Calculated properties

[r²SCAN] hafnium titanium tungsten carbide (HfTiWC3) (Imm2), single copper impurity atom: heat of solution of Cu = 2.47 eV, heat of solution of Cu at saturation = 2.47 eV, change of volume by one atom of Cu = 8.8 Å³, excess of the heat at saturation over that from the element = 0.00 eV
[r²SCAN] Ta5C3N (Cm), dilute Cu solute: heat of solution of Cu = 2.18 eV, heat of solution of Cu at saturation = 2.18 eV, change of volume by one atom of Cu = 0.1 Å³, excess of the heat at saturation over that from the element = 0.00 eV